First-principles data

Crystal & Space group & Case & Method & Remark & E$_{form}$ [eV] \\
\hline
orthorhombic Mg$_{14}$GaSn & Amm2, no. 38 & neutral interstitial hydrogen, relative to the pure elements, supercell of 32 atoms & PET-OMat-S (machine-learned potential) & - & 0.2 \\
monoclinic Cu$_2$SnS$_2$Se & Cm, no. 8 & neutral vacant tin site, relative to the pure elements, supercell of 36 atoms & HSE & doubtful: it includes the strain energy of another functional's geometry & 3.8 \\
Cd4ZnSSe4 & R3m & neutral S-on-Se antisite (site 1 of 4), 30-atom cell, from the pure elements & r²SCAN+rVV10 & doubtful: it includes the strain energy of another functional's geometry & -0.2 \\
cubic CuIn$_4$AlO$_8$ & F$\bar{4}$3m, no. 216 & neutral copper on the indium site, relative to the pure elements, supercell of 28 atoms & r²SCAN+D3(BJ)-ATM & - & 1.7 \\
triclinic In$_5$AlP$_3$As$_3$ & P1, no. 1 & neutral vacant phosphorus site (site 3 of 3), relative to the pure elements, supercell of 24 atoms & MACE-MPA-0 (machine-learned potential) & - & 2.3 \\
monoclinic In$_5$As$_4$Sb & Cm, no. 8 & neutral vacant arsenic site (site 1 of 2), relative to the pure elements, supercell of 30 atoms & HSE & doubtful: it includes the strain energy of another functional's geometry & 2.9 \\
monoclinic YSc$_3$In$_3$N$_7$ & Cm, no. 8 & neutral yttrium on the scandium site (site 2 of 3), relative to the pure elements, supercell of 42 atoms & r²SCAN+D3(BJ)-ATM & - & 0.4 \\
MnMoP2 & P63/mmc & neutral Mn-on-P antisite, 32-atom cell, from the pure elements & r²SCAN & doubtful: this method may have relaxed the cell to another structure than the given one & 2.9 \\
rhombohedral PtPd$_3$Al$_3$Ge & R3, no. 146 & neutral interstitial oxygen, relative to the pure elements, supercell of 32 atoms & MACE-MPA-0 (machine-learned potential) & - & -0.9 \\
Sr3ScTa2O9 & P-3m1 & neutral Sc-on-Sr antisite (site 2 of 2), 30-atom cell, from the pure elements & r²SCAN & - & 2.5 \\
monoclinic Ga$_2$B$_5$N$_6$As & Cm, no. 8 & neutral vacant boron site (site 3 of 5), relative to the pure elements, supercell of 42 atoms & optB88-vdW & doubtful: it includes the strain energy of another functional's geometry & 2.8 \\
monoclinic NbW$_4$S$_8$Se$_2$ & Cm, no. 8 & neutral vacant sulfur site (site 1 of 8), relative to the pure elements, supercell of 30 atoms & r²SCAN+rVV10 & - & 3.5 \\
cubic HfRuRhIn & F$\bar{4}$3m, no. 216 & neutral vacant hafnium site, relative to the pure elements, supercell of 32 atoms & optB88-vdW & doubtful: it includes the strain energy of another functional's geometry & 4.7 \\
trigonal TaSn$_2$S$_2$Se$_4$ & P3m1, no. 156 & neutral selenium on the sulfur site (next to 3 Sn), relative to the pure elements, supercell of 36 atoms & DFT-LDA & doubtful: it includes the strain energy of another functional's geometry & 0.2 \\
Hf2Zr2N3 & P-1 & neutral N vacancy (next to 3 Hf and 3 Zr), 28-atom cell, from the pure elements & PET-MAD-S 1.6 (machine-learned potential) & - & 4.1 \\
orthorhombic Ir$_3$Ni$_5$ & Cmmm, no. 65 & neutral vacant nickel site (site 2 of 3), 32-atom supercell, Ni-rich conditions & SevenNet-l3i5 (machine-learned potential) & - & 1.5 \\